| compound | space group | functional | magnetization M [μ_B/atom] |
|---|---|---|---|
| rhombohedral chromium aluminum carbide | No. 166 | r2SCAN meta-GGA | 0.00 |
| tetragonal Sc2TiNi9 | No. 123 | r2SCAN meta-GGA | 0.09 |
| tetragonal Fe4NiIrSi2 | No. 115 | r2SCAN meta-GGA | 1.34 |
| tetragonal Zr4CuSi | No. 124 | r2SCAN meta-GGA | 0.11 |
| monoclinic C14H14Cl2CuN2O | No. 4 | r2SCAN+rVV10 | 0.00 |
| orthorhombic CsUIrS3 | No. 63 | r2SCAN+rVV10 | 0.00 |
| tetragonal SrLa2Fe6Si6 | No. 139 | r2SCAN meta-GGA | 0.00 |
| Zr2Nb3Fe | R-3m | r2SCAN meta-GGA | 0.00 |
| monoclinic cesium tetraiodoferrate(III) | No. 14 | r2SCAN+U+rVV10 | 0.00 |
| tetragonal Tl2VF4 | No. 139 | r2SCAN+U | 0.00 |
| trigonal Pa2H2SeS | No. 164 | r2SCAN meta-GGA | 0.00 |
| triclinic RbPuSn2Br8 | No. 2 | r2SCAN+U | 0.42 |
| Li4Cr3Ti2V3O16 | P1 | r2SCAN+U | 0.00 |
| monoclinic Rb4Fe2O5 | No. 15 | r2SCAN+U | 0.00 |
| trigonal Rb3CaNi2F9 | No. 164 | r2SCAN+U | 0.00 |
| monoclinic Na8Fe2O7 | No. 14 | r2SCAN+U | 0.00 |
| trigonal Rb3PbNp2O9 | No. 164 | r2SCAN+U | 0.00 |
| tetragonal FeNi3Pt4 | No. 139 | r2SCAN meta-GGA | 0.97 |
| trigonal Tl3Mn2SnBr9 | No. 164 | r2SCAN+U+rVV10 | 0.00 |
| orthorhombic Ba2MnGaS5 | No. 36 | r2SCAN+rVV10 | 0.00 |
| monoclinic KNa2ZrF8 | No. 10 | r2SCAN meta-GGA | 0.00 |
| Fe2Ni | Pnma | r2SCAN meta-GGA | 2.11 |
| CoAu2Sn4 | C2/m | r2SCAN meta-GGA | 0.10 |
| cubic Y12Co6Bi | No. 204 | r2SCAN meta-GGA | 0.06 |